MACE-MPA-0 (machine-learned potential) predicts that orthorhombic NbO<sub>8</sub>Ti<sub>2</sub>W in C222, #21 (remark: doubtful: it relaxed to a cell whose proportions differ from the given one's by over 8%; without LO-TO splitting) has a highest optical phonon frequency at Γ of 608 cm⁻¹.